Q: What does optB88-vdW give for Zr₆Ta₃Ir₂Rh in Cmmm, orthorhombic (+2.25% biaxial strain in the (100) plane, other dimensions held)?
A: The density of states within about 0.4 eV of the Fermi energy is 0.935 states/eV per atom.

Task: estimate the MS1 result for Y₂In₂Se in C2/m, monoclinic.
Answer: density of states within about 0.4 eV of the Fermi energy 0.241 states/eV per atom

Q: What does HSE06 give for BaIn2 in Imma (remark: doubtful: the average over energy may be far from the value at the Fermi level itself, and can even change the other way)?
A: The density of states within about 0.4 eV of the Fermi energy is 0.220 states/eV per atom.

Q: What does PBEsol give for SnPb₂Si₅ in Cm, monoclinic?
A: The density of states within about 0.4 eV of the Fermi energy is 0.113 states/eV per atom, the Hill-averaged shear modulus G_H is 33.98 GPa, the Young's modulus (Voigt–Reuss–Hill average) is 85.47 GPa, the highest phonon frequency at q = 0 for the cell used in the calculation is 471.2 cm^-1, the excess enthalpy over a mechanical mixture of Cm Sn₃Si₅ and Cm Pb₃Si₅ is 0.972 meV per atom and the VRH Poisson's ratio is 0.258.

Task: estimate the LDA result for WTe₃Se₈ in R-3m, rhombohedral.
Answer: density of states within about 0.4 eV of the Fermi energy 0.376 states/eV per atom

Task: estimate the r2SCAN+rVV10 result for SnWS₄ in P1, triclinic.
Answer: density of states within about 0.4 eV of the Fermi energy 0.321 states/eV per atom

Q: What does r²SCAN give for La2W4SiGe3C2 in I4mm (+0.8% uniaxial strain along [110])?
A: The density of states within about 0.4 eV of the Fermi energy is 0.403 states/eV per atom, the strain energy per atom is 1.241 meV per atom and the longitudinal stress in uniaxial tension (+) or compression (−) is 2.977 GPa.

Q: What does PBEsol give for La₄Ni₂Zn₂BC in I4/mmm, tetragonal?
A: The density of states within about 0.4 eV of the Fermi energy is 0.772 states/eV per atom and the highest phonon frequency at q = 0 for the cell used in the calculation is 778.5 cm^-1.

Task: estimate the r²SCAN result for VFe3O6 in R3 (remark: not the ground state; doubtful).
Answer: density of states within about 0.4 eV of the Fermi energy 0.347 states/eV per atom, DOS spin polarization near E_F -99.84 % and largest local magnetic moment (spin contribution) 3.951 μ_B

Q: What does WC give for Cr₂FeCoAl₈ in I4/mmm, tetragonal (remark: not the ground state)?
A: The density of states within about 0.4 eV of the Fermi energy is 0.450 states/eV per atom, the DOS spin polarization near E_F is -8.00 % and the largest local magnetic moment (spin contribution) is 1.913 μ_B.

Task: estimate the LDA result for BaSrCa₂N₈ in P2, monoclinic.
Answer: density of states within about 0.4 eV of the Fermi energy 0.468 states/eV per atom

Task: estimate the r2SCAN+D4 result for Cd₃N₂ in C2/m, monoclinic (on the lattice of Ca3N2).
Answer: density of states within about 0.4 eV of the Fermi energy 0.200 states/eV per atom

Q: What does PBEsol give for AgNi5 in Cmmm?
A: The density of states within about 0.4 eV of the Fermi energy is 1.532 states/eV per atom, the DOS spin polarization near E_F is -58.72 %, the highest phonon frequency at q = 0 for the cell used in the calculation is 293.5 cm^-1 and the largest local magnetic moment (spin contribution) is 0.587 μ_B.

Task: estimate the HSE06 result for FeSnSi in I4/mmm, tetragonal.
Answer: density of states within about 0.4 eV of the Fermi energy 0.220 states/eV per atom, DOS spin polarization near E_F 44.15 % and largest local magnetic moment (spin contribution) 2.459 μ_B

Task: estimate the r²SCAN result for Cr₃WSb₈ in P422, tetragonal.
Answer: density of states within about 0.4 eV of the Fermi energy 0.510 states/eV per atom, DOS spin polarization near E_F 24.18 % and largest local magnetic moment (spin contribution) 3.885 μ_B

Task: estimate the HSE12s result for CaEu₂La₃Zn₃In₃ in Imm2, orthorhombic.
Answer: density of states within about 0.4 eV of the Fermi energy 0.532 states/eV per atom, DOS spin polarization near E_F 11.59 %, largest local magnetic moment (spin contribution) 7.057 μ_B and excess enthalpy over a mechanical mixture of F-43m CaLaZnIn and F-43m EuLaZnIn 1.707 meV per atom

Task: estimate the r²SCAN result for Ta₂NbV₃AsP₅ in Cm, monoclinic.
Answer: density of states within about 0.4 eV of the Fermi energy 0.328 states/eV per atom and excess enthalpy over a mechanical mixture of Cm Ta₂Nb₄AsP₅ and Cm Ta₂V₄AsP₅ 4.571 meV per atom

Q: What does r2SCAN+SOC give for Ca₃In₆Bi₂Sb in C2/m, monoclinic?
A: The density of states within about 0.4 eV of the Fermi energy is 0.412 states/eV per atom.

Task: estimate the r²SCAN result for HfNbNi in P4/nmm, tetragonal.
Answer: density of states within about 0.4 eV of the Fermi energy 0.792 states/eV per atom

Q: What does HSE06 give for CaCdGe in P4/nmm?
A: The density of states within about 0.4 eV of the Fermi energy is 0.145 states/eV per atom.

Q: What does HSE06 give for Ba₃SrGa₄Si₄ in P-6m2, hexagonal (-2.25% uniaxial strain along [0001])?
A: The density of states within about 0.4 eV of the Fermi energy is 0.358 states/eV per atom, the strain energy per atom is 3.240 meV per atom and the longitudinal stress in uniaxial tension (+) or compression (−) is -1.763 GPa.

Q: What does vdW-DF-cx give for Hf₂PdAu₃ in P4mm, tetragonal?
A: The density of states within about 0.4 eV of the Fermi energy is 0.329 states/eV per atom.

Task: estimate the HISS+SOC result for Zr₈AgAuIn₂ in C2/m, monoclinic (+3% biaxial strain in the (001) plane).
Answer: density of states within about 0.4 eV of the Fermi energy 0.750 states/eV per atom and average in-plane stress (tensile positive) -2.420 GPa

Q: What does r²SCAN give for CoPt₂Cu in C2/m, monoclinic?
A: The density of states within about 0.4 eV of the Fermi energy is 0.715 states/eV per atom, the DOS spin polarization near E_F is -53.12 % and the largest local magnetic moment (spin contribution) is 2.089 μ_B.